Formula; Symmetry; System; Method; Work function Φ [eV]
CaMgZn2Al(100) surface; I-4m2, no. 119; 10.5 Å thin film; DFT-HSE06; 3.54
Fe5Pt3Pd2(101) surface; P4/mmm, no. 123; 10.6 Å thin film; DFT-r2SCAN; 4.42
Y2ScGa6; P6/mmm; (10-10) surface, 6.3 Å film; DFT-r2SCAN; 4.36
anti-rutile Ti2N(001) surface; -; 7.5 Å thin film; DFT (LDA); 3.41